Calculated properties

* V4W5(010) surface (space group C2/m, no. 12), 4.3 Å film: r²SCAN+SOC work function 4.74 eV
* Ti2Ru(010) surface (space group Cmcm, no. 63), 19.8 Å film: DFT-r2SCAN work function 4.41 eV
* TaNiAl2, (110)-oriented film, about 8 Å thick (on the ordered crystal's own axes): TASK work function 4.16 eV
* Mg3Pd3Ga2(001) surface (space group Cmcm, no. 63), 13.1 Å film: DFT-r2SCAN work function 4.34 eV
* AgCuZn2(100) surface (space group I-4m2, no. 119), 9.3 Å film: DFT-HSE06 work function 4.19 eV
* TaRh3, (111) film, about 11 Å thick, with Zn for the outermost Rh: DFT-HSE06 work function 4.69 eV
* TaRh2(010) surface (space group Cmmm, no. 65), 11.9 Å film: DFT-HSE06 work function 4.74 eV
* ScHfN2(11-20) surface (space group R-3m, no. 166), 4.8 Å film: HSE12s work function 2.82 eV
* Pd3Au8 (space group C2/m), (001) surface, 9.9 Å film: DFT-HSE06 work function 5.09 eV
* Mg2RhSi (space group P63/mmc), (10-10) surface, 10.8 Å film: DFT-HSE06 work function 3.62 eV
* CoNiGe, (10-10)-oriented film, about 11 Å thick (on the ordered crystal's own axes), with Ir for the outermost Co: DFT-PBEsol work function 5.18 eV
* BaCuBiAs (space group P4/nmm), (100) surface, 8.7 Å film: vdW-DF2 work function 3.98 eV